Simulation summary

crystal & system & theory & remark & result \\
\hline
amorphous HfO$_2$ surface bearing 6.7 OH groups per nm² & reaction GaMe3 → GaMe2* + Me* (GaMe3 = trimethylgallium), 1.19 nm² cell, gas at 10 Pa & transition-state theory on r²SCAN+rVV10 & this method missed its lab check on sticking probabilities; one patch of a glass that a learned potential made; with estimated vibrations & log₁₀ of the Arrhenius prefactor for the surface reaction starting from the adsorbed state, in s⁻¹, at 250 °C 12.1; log10 k$_{fwd}$ (k$_{fwd}$ in s⁻¹, adsorbed reactant) at 250 °C 5.5 \\
aqueous ligand substitution [TeOF$_4$(OH)]⁻ + HF → [TeOF$_5$]⁻ + H$_2$O & - & PBE0-D3(BJ)/SMD//B3LYP-D4 with no outer waters & not checked against measurements, and ωB97M-V/SMD's mean absolute error on binding constants is 8.1 log units & base-10 logarithm of the equilibrium constant at 25 °C 1.0 \\